We ran RPBE//rev-vdW-DF2 on CH3OH adsorbed on Ru(0001) precovered with 1.9 (EtCp) per nm² (1.59 nm² cell) (remark: the same calculation in rev-vdW-DF2 missed its lab check on clean surfaces) and found that its adsorption energy (negative values indicate binding) is 0.02 eV.